Calculated properties

We ran r²SCAN on Li2RhPtGa4 (R-3m) and found that its electronic density of states near the Fermi level (within about 0.2 eV) is 0.318 states/eV per atom.
We ran GGA-PBEsol on ordered Zn0.5Hg0.5Se0.75Te0.25 (Pm) (+2.4% [100] uniaxial strain) and found that its atomic volume is 27 Å³/atom.
We ran MACE-MPA-0 (machine-learned potential) on β-InGaO3 and found that its formation energy per atom is -1.9 eV per atom.
When polar orthorhombic HfO2 (Pca21) (biaxially strained by +2% in the (001) plane) is calculated with PET-MAD-S 1.6 (machine-learned potential), the strain energy is 12.32 meV/atom and the average of the two in-plane principal stresses (tension taken as positive) is 8.349 GPa.